Simulation summary

At the RPBE level, interstitial H (Hᵢ) in diamond-cubic germanium in Fd3̄m (at the measured lattice, charge +1, D3d symmetry, local vibrational mode: the highest of 2, an asymmetric Ge-H-Ge stretch) (remark: rough, as the stretch pulls hard on its neighbours) shows a harmonic wavenumber for a supercell of 64 lattice sites with single-k-point sampling of 1876 1/cm. According to ωB97M-V//r²SCAN+rVV10, an atom of chlorine adsorbed on OH- and H-functionalized Si(100)-2×1 (one of each on every dimer, OH groups aligned on the same side of the row) (surface concentration 0.85E14 cm-2) (remark: not checked against measurements; a bond of the surface opens) has an adsorption energy (negative if bound) of -2.07 eV and an E_ads (vs. ½ Cl₂) of -0.81 eV. At the DD-r²SCAN level, antisite Zn on the Ga sublattice (Zn_Ga) in indium gallium zinc oxide (InGaZnO₄) in P2/m (ordered cation sublattice, most stable configuration taken separately for each charge state) (remark: the supercell may bias an open shell's anisotropy; not checked against measurements) shows a lowest eigenvalue of the elastic dipole tensor in charge state 0 (positive for lattice expansion) of 3.5 eV, an intermediate eigenvalue of the elastic dipole tensor in charge state 0 (positive for lattice expansion) of 4.4 eV and a maximum eigenvalue of the elastic dipole tensor Pij for q = 0 (positive = expansive) of 5.9 eV. According to r²SCAN+rVV10//rev-vdW-DF2, the reaction Mo(CH3NCH2)(N(CH3)2)3* → Mo(N(CH3)2)3* + CH3NCH2* on Si-terminated Mo3Si(110) (remark: this method puts whole depositions too far uphill) has a reaction energy relative to isolated adsorbed species, without coadsorbate interactions of -0.93 eV.